Simulation summary

The (100) facet of BaIrCu (C2/m) (slab thickness = 15.9 Å) was studied in DFT-PBEsol, where its E_surf equals 0.64 J m-2.
The (100) facet of CoVO₄ (C2/m) (slab thickness = 5.5 Å) was studied in PET-OMat-S (machine-learned potential), where its E_surf equals 0.60 J m-2.
The (100) facet of SrMg₂Zn₂ (I4/mmm) (slab thickness = 11.0 Å) was studied in DFT-PBEsol, where its E_surf equals 0.80 J m-2.
The (110) facet of Sc₂PdAg (Fm3̄m) (slab thickness = 9.4 Å) was studied in DFT-r2SCAN, where its E_surf equals 1.23 J m-2.
Within DFT-PBEsol, the (101) surface of Ti6CSb2 (Fm-3m) (19.1 Å film) is found to have an E_surf of 1.52 J m-2.
The (110) facet of Fe₄PtNi (Pmmm) (slab thickness = 6.2 Å) was studied in DFT-PBEsol (remark: doubtful), where its E_surf equals 2.29 J m-2.
The (100) surface of Cs2PbBr4 (C2/m) (18.7 Å film) was studied in DFT-r2SCAN, where its E_surf equals 0.15 J m-2.
Within DFT-r2SCAN, the (001) facet of CsAlSe₂ (C2/c) (slab thickness = 5.5 Å) is found to have an E_surf of 0.42 J m-2.
The (112̄0) facet of SrSn₂Ge₂ (P3̄m1) (slab thickness = 9.6 Å) was studied in DFT-PBEsol, where its E_surf equals 0.58 J m-2.
Within DFT-PBEsol, the (110) facet of Zr₅VRu₄ (P4/mmm) (slab thickness = 6.8 Å) (remark: doubtful) is found to have an E_surf of 2.24 J m-2.
Within HSE12s, the (101) facet of Fe₂PtPdNi₂ (P4/mmm) (slab thickness = 10.2 Å) (remark: doubtful: it includes the strain energy of another functional's geometry) is found to have an E_surf of 1.63 J m-2.
The (110) facet of Mg₃ZrAu₂ (Pmc2₁) (slab thickness = 8.1 Å) was studied in DFT-r2SCAN (remark: doubtful: it includes the strain energy of another functional's geometry), where its E_surf equals 1.26 J m-2.
Within DFT-PBEsol, the (112̄0) facet of ordered Cd₀.₂₅Hg₀.₇₅S₀.₅Te₀.₅ (R3m) (slab thickness = 8.7 Å) is found to have an E_surf of 0.14 J m-2.
The (101) facet of RhPdBi₄ (P4/mmm) (slab thickness = 15.4 Å) was studied in DFT-HSE06 (remark: doubtful: it includes the strain energy of another functional's geometry), where its E_surf equals 0.60 J m-2.
The (100) surface of LaYBi (I4/mmm) (8.9 Å film) was studied in r2SCAN+SOC (remark: doubtful: it includes the strain energy of another functional's geometry), where its E_surf equals 0.87 J m-2.
The (001) facet of TiV₃ (Cmcm) (slab thickness = 10.5 Å) was studied in MEAM (force field), where its E_surf equals 2.54 J m-2.